Simulation summary

Al<sub>2</sub>Co<sub>3</sub>Ge (P4/mmm, No. 123) by PBEsol -> volume 11.4 Å³ per atom
CuInSn (P4<sub>2</sub>/mmc, No. 131), on the lattice of AuInSn by PBEsol -> density of states within about 0.2 eV of the Fermi level 0.390 states/eV per atom, Drude plasma energy (mean over directions) 7.298 eV, Drude plasma energy (in the basal plane) 7.388 eV, Drude plasma energy (along c) 7.115 eV, resistivity times mean free path, ρλ (mean over directions) 10.53 10⁻¹⁶ Ω m², resistivity times mean free path, ρλ (in the basal plane) 10.24 10⁻¹⁶ Ω m²
Ge<sub>2</sub>HfNb (Imm2, No. 44) by HSE06 -> density of states within about 0.2 eV of the Fermi level 0.485 states/eV per atom, mean Fermi velocity 3.489 10⁵ m/s
Pt<sub>4</sub>Ti (I4/m, No. 87) by r2SCAN -> density 18.08 g/cm³, mean distance to the nearest neighbour 2.769 Å, lattice constant a 6.219 Å, lattice constant c 3.934 Å, mean distance from Pt to its 12 nearest neighbours 2.783 Å
Ag<sub>4</sub>S<sub>3</sub>SeSn<sub>2</sub>Te<sub>2</sub> (P1, No. 1) by SevenNet-0+D3(BJ) (machine-learned potential) -> shear modulus (Hill average) 4.59 GPa, Young's modulus (Hill average) 13.35 GPa, highest zone-centre vibration of the computed cell 312.7 cm⁻¹, energy of mixing from Ag2SnSe2Te and Ag2SnS2Te in the Cmc21 structure -0.545 meV/atom, Poisson's ratio (Hill average) 0.454, longitudinal speed of sound in a polycrystal 3.139 km/s
AsSO3F (P21/m) by PBEsol (remark: doubtful) -> volume 16.6 Å³ per atom
BaCaAuBi (F-43m) by r2SCAN -> formation energy -0.94 eV per atom
PtS<sub>3</sub>Se<sub>3</sub>Sn<sub>2</sub> (P3m1, No. 156) by SCAN+rVV10 -> hole mass (harmonic mean over directions) 1.222 m_e
NaBaHgAs (F-43m) by r2SCAN -> theoretical smallest direct gap 1.275 eV
AgInScY (F-43m, No. 216) by r2SCAN -> lattice constant a 7.205 Å, density 6.332 g/cm³, mean distance to the nearest neighbour 3.120 Å
RhVZn (P4/nmm, No. 129) by optB88-vdW -> volume 13.8 Å³ per atom
C<sub>3</sub>Ge<sub>4</sub>Si<sub>2</sub>Sn<sub>3</sub> (Cm, No. 8) by PBEsol -> formation energy 0.40 eV per atom
NaCdPO4 (I-4) by PBEsol (remark: doubtful) -> hole mass (harmonic mean over directions) 4.388 m_e
Ag<sub>2</sub>Al<sub>2</sub>S<sub>3</sub>Se (C2, No. 5) by HSE06 -> volume 22.2 Å³ per atom
AlCu<sub>2</sub>Ti<sub>3</sub> (P4/mmm, No. 123) by r2SCAN -> formation energy -0.19 eV per atom
CaCu<sub>2</sub>S<sub>4</sub>Si (I-42m, No. 121), +0.8% uniaxial strain along [100] by BLYP -> energy relative to the unstrained cell 0.176 meV/atom, uniaxial stress, positive in tension 0.357 GPa